{"formula": "S diffusion along the Σ5 (310)[001] symmetric tilt grain boundary in fcc Au", "xc": "PBEsol", "remark": "the same calculation in r2SCAN missed its lab check; may depend on the cell's width", "vacancy-mediated migration barrier of substitutional S on Au sites along [13̄0], as an S–vacancy pair [eV]": 0.81}